Calculated properties

compound	symmetry	case	theory	remark	result
InSBr	C2/m	-	r2SCAN+D3(BJ)	without LO-TO splitting	highest optical phonon frequency at Γ 321 1/cm
β-Y2Si2O7	C2/m	+1.5% biaxial strain in the (100) plane	DFT-PBEsol	-	calculated Eg (direct) 4.810 eV
GaFeSi	F-43m	-	DFT-HSE06	doubtful: a missing or small moment may come from starting with too little spin, or none	volume per atom 13.6 Å3/atom
BaLa2Se3	P-3m1	-	PET-MAD-S 1.6 (machine-learned potential)	-	volume per atom 30.6 Å3/atom
TaRh2B4	Immm	-1.5% uniaxial strain along [001]	SevenNet-0 (machine-learned potential)	doubtful: it relaxed to a cell whose proportions differ from the given one's by over 8%; without LO-TO splitting	highest optical phonon frequency at Γ 659 1/cm
HfZrGe	P4/nmm	-	DFT-r2SCAN	without LO-TO splitting	highest optical phonon frequency at Γ 224 1/cm
GaIn4P3Sb2	R3m	+1.6% biaxial (11-20) strain at constant perpendicular cell length	r2SCANh+SOC	-	energy relative to the unstrained structure 6.529 meV/atom; average in-plane stress (tensile positive) 2.220 GPa
ordered ZnSe0.25Te0.75	I-42m	-	DFT-HSE06	-	electron effective mass m* 0.12 m_e
ZnCuPdSr	R3m	-	HSEsol	-	calculated band gap 0.00 eV
Ag2Cu3Zn	P4/mmm	-	DFT-PBEsol	-	electronic density of states near the Fermi level (within about 0.2 eV) 0.293 states/eV per atom
KBaSF	P4/nmm	-	DFT-r2SCAN	-	E_form -2.54 eV/atom
PtLaSi	I4_1md	-1.5% (001) biaxial strain	r2SCAN+SOC	-	volume per atom 21.8 Å3/atom